First-principles data

Task: estimate the PBEsol result for tetragonal Bi3Cd4K [P4/mmm].
Answer: compression modulus 29 GPa

Q: What does r2SCAN give for a two-dimensional structure of HfSn2Te6?
A: The WF is 5.47 eV.

Task: estimate the r2SCAN result for tetragonal HfMn4Sc5 [P4/mmm].
Answer: compression modulus 65 GPa

Q: What does PBEsol give for monoclinic O5PbSr4 [C2/m] (on the lattice of BaSr4O5) (remark: doubtful)?
A: The electron band mass is 0.92 m_e.

Task: estimate the PET-OMat-S (machine-learned potential) result for orthorhombic Al4Co2Rh3 [Pmmm] (remark: without LO-TO splitting).
Answer: highest-frequency Γ mode without LO–TO splitting 375 cm^-1

Q: What does HISS give for tetragonal NiTi2Zn5 [I4/mmm]?
A: The DOS near E_F (about ±0.2 eV) is 0.450 states/eV per atom.

Q: What does TASK give for orthorhombic BrCl3Sn [Pmn2_1] (at 2 GPa)?
A: The electron band mass is 1.19 m_e.

Q: What does TPSS give for orthorhombic PdSn4 [Ccce] (+3% biaxial strain in the (001) plane)?
A: The computed electronic band gap is 0.00 eV.

Q: What does PET-OMat-S (machine-learned potential) give for monoclinic Mo2V [P2_1/m] (remark: without LO-TO splitting)?
A: The highest-frequency Γ mode without LO–TO splitting is 266 cm^-1.

Q: What does WC give for monoclinic AlGaLa4Ru4 [C2] (remark: doubtful: it includes the strain energy of another functional's geometry)?
A: The ΔH_f is -0.38 eV/atom.

Q: What does WC give for NbLi7 [Fm-3m]?
A: The cell volume per atom is 18.0 A^3/atom.

Q: What does evGW0@PBEsol give for orthorhombic O12Sn3SrTi4 [Amm2] (at 12 GPa)?
A: The computed direct band gap is 2.944 eV.

Task: estimate the Stillinger-Weber (force field) result for trigonal Cd3S6Te2Zn5 [P3m1].
Answer: cell volume per atom 23.8 A^3/atom

Q: What does MACE-MPA-0 (machine-learned potential) give for tetragonal Cu4Ni [P4_2/m] (remark: without LO-TO splitting)?
A: The highest-frequency Γ mode without LO–TO splitting is 241 cm^-1.

Task: estimate the GW (G0W0 from r2SCAN) result for rhombohedral Al4AsGa3P6 [R3m] (+2.4% biaxial strain in the (0001) plane).
Answer: computed direct band gap 2.329 eV

Task: estimate the r2SCAN+rVV10 result for orthorhombic C2H6O2 [P2_12_12_1].
Answer: hole eff. mass (directional harmonic avg.) 5.471 m_e